DFT results

[PET-MAD-S 1.6+D3(BJ) (machine-learned potential)] LiBiBr₄ (R3̄m): atomic volume = 27.7 Å³ per atom
[GGA-PBEsol] CoPd (Pm3̄m): atomic volume = 12.9 Å³ per atom